{"compound": "CaAl4As4", "space_group": "#164", "method": "a learned potential, quasi-harmonic to first order, on a structure that the potential relaxed and DFT didn't", "mean linear thermal expansion at 300 K by a learned potential [10⁻⁶/K]": 6.8, "mean linear thermal expansion from 300 to 1000 K by a learned potential [10⁻⁶/K]": 7.6, "mean Grüneisen parameter at 300 K by a learned potential": 0.88, "thermal pressure coefficient at 300 K by a learned potential [MPa/K]": 1.42, "thermal expansion along a at 300 K by a learned potential [10⁻⁶/K]": 6.7, "thermal expansion along b at 300 K by a learned potential [10⁻⁶/K]": 6.7}
{"compound": "Mg2SiO4", "space_group": "Cmc21", "method": "DFT (r2SCAN)", "shear modulus [GPa]": 103, "Young's modulus [GPa]": 261, "lab value": "Mg2SiO4 (forsterite, Pnma): Young's modulus 201.39 GPa; Mg2SiO4 (α (olivine), Pnma): shear modulus 82 GPa"}
{"compound": "Li3ScTi4Co2Ni3Ge5", "space_group": "C2", "system": "temperature: 600, bands: hse06, doping: 21", "method": "r2SCAN's bands fitted to HSE06's (with spin-orbit coupling)", "band gap of the bands used, in HSE06 with spin-orbit coupling, negative for an overlap [eV]": 1.12}
{"compound": "NaIn5Te8", "space_group": "#119", "method": "r2SCAN+rVV10", "formation energy [eV per atom]": -0.47}